Calculated properties

formula; space group; theory; remark; maximum zone-center phonon frequency (no LO-TO splitting) [cm-1]
Sr4PdAu3 intermetallic; Pmm2; MACE-MPA-0 (machine-learned potential); without LO-TO splitting; 117
AgAu6In2 intermetallic; C2/m; SevenNet-l3i5 (machine-learned potential); without LO-TO splitting; 124
Sn5SiGe6; P3m1; PET-OMAD-S (machine-learned potential); without LO-TO splitting; 330
LaPtIn4Ga2; P4/mmm; SevenNet-0 (machine-learned potential); without LO-TO splitting; 241
Pd2NiSn intermetallic; P4/nmm; HSE; without LO-TO splitting; 227
Cu2InSn intermetallic; Cmmm; GGA-PBEsol; without LO-TO splitting; 190
AgInGa5 intermetallic; P4/mmm; GGA-PBEsol; without LO-TO splitting; 164
La3YAu4Pb4 intermetallic; C2/m; PET-OMat-S (machine-learned potential); without LO-TO splitting; 140
Al4As6BSb; P3m1; PET-MAD-S 1.6 (machine-learned potential); without LO-TO splitting; 586
BiC3LuN6; R3; MACE-MPA-0 (machine-learned potential); without LO-TO splitting; 2074
Li2Nb2S5Se; Cm; SevenNet-0 (machine-learned potential); without LO-TO splitting; 389
Au2GaPb2 intermetallic; Cmc2_1; GGA-PBEsol; without LO-TO splitting; 210
Ge3Si; P2_1/m; GGA-PBEsol; without LO-TO splitting; 463
MgTa4InC2 (magnesium tantalum indium carbide); P-6m2; PET-OMat-S (machine-learned potential); without LO-TO splitting; 672
TaPt intermetallic; Pmma; BEEF-vdW; without LO-TO splitting; 170
Rh8Au intermetallic; I4/mmm; GFN1-xTB (tight binding); without LO-TO splitting; 167
Mn2CoPd intermetallic; P4/mmm; PET-OMat-S (machine-learned potential); without LO-TO splitting; 261
Ti2TaOs intermetallic; P4/mmm; MACE-MPA-0 (machine-learned potential); without LO-TO splitting; 308
Ge2SSe; P4/mmm; GGA-PBEsol; without LO-TO splitting; 131
MnFeCoNi; R3m; MEAM (force field); without LO-TO splitting; 276
BeCd2SSe2; Imm2; r²SCAN; without LO-TO splitting; 488
Nb4W5 intermetallic; P-3m1; HSE; without LO-TO splitting; 249
TiNi3 intermetallic; R-3m; MEAM (force field); without LO-TO splitting; 326
PdPtSeTe3; P3m1; PET-OMAD-S (machine-learned potential); without LO-TO splitting; 193